Computed values

Task: estimate the r²SCAN result for CrIr3 [Pm-3m].
Answer: magnetization M 0.32 μB/atom

Q: What does GGA-PBEsol give for As2Ni3O8 [P-1]?
A: The magnetization M is 0.31 μB/atom.

Task: estimate the GGA-PBEsol result for Er2LaTl [P4/mmm].
Answer: magnetization M 1.23 μB/atom

Q: What does r²SCAN give for Sc3NiIn2 [P4/mmm]?
A: The magnetization M is 0.10 μB/atom.

Task: estimate the GGA-PBEsol result for CoNi2 [Fmmm].
Answer: magnetization M 0.96 μB/atom

Q: What does r²SCAN give for Ru2Co2Ni [P2/m]?
A: The magnetization M is 0.95 μB/atom.

Task: estimate the TPSS result for wolframite NiO4W (remark: not the ground state).
Answer: magnetization M 0.33 μB/atom

Task: estimate the HSE result for rhombohedral BiFeO3 (ε = -1.5% along [0001], all other strain components zero).
Answer: magnetization M 0.00 μB/atom
Experimentally, BiFeO3 (perovskite) has a saturation moment per atom of 0.01 μB (in a saturating field, 5 K, weak ferromagnetism of canted antiferromagnet, epitaxial film, SQUID magnetometry).

Task: estimate the HSE result for BCoNi [Fmmm].
Answer: magnetization M 0.57 μB/atom

Q: What does HSEsol give for VCo [Pm-3m] (on the lattice of VRu)?
A: The magnetization M is 1.01 μB/atom.

Task: estimate the r²SCAN result for Pd7V [Fm-3m].
Answer: magnetization M 0.17 μB/atom

Task: estimate the WC result for Ba2LaO6Ru [R-3] (ε_[11-20] = -2%, uniaxial) (remark: not the ground state).
Answer: magnetization M 0.30 μB/atom

Task: estimate the optB86b-vdW result for FeIr2 [P-3m1].
Answer: magnetization M 0.79 μB/atom

Task: estimate the AM05 result for Mn2SnO4 [Cmmm].
Answer: magnetization M 0.00 μB/atom
In experiments on Mn2SnO4 (inverse spinel, Fd-3m), the saturation moment per atom is 0.0529 μB (low temperature, canted spins).

Q: What does GGA-PBEsol give for Ag2MnPbTe4 [I-42m] (with the lattice vectors of Ag2HgPbTe4)?
A: The magnetization M is 0.43 μB/atom.

Task: estimate the optB88-vdW result for Li2RuSc3 [P4/mmm] (remark: doubtful).
Answer: magnetization M 0.00 μB/atom